At the GGA-PBEsol level, trigonal Na2Mg2Si2O7 (P-31m) shows a bulk modulus of 117 GPa.
At the r2SCAN+D4 level, ZnO (P63mc) (+1% biaxial strain in the (11-20) plane) shows a calculated smallest direct gap of 1.130 eV. In the lab, unstrained ZnO (wurtzite, P63mc) shows a band gap of 3.4 eV (300 K).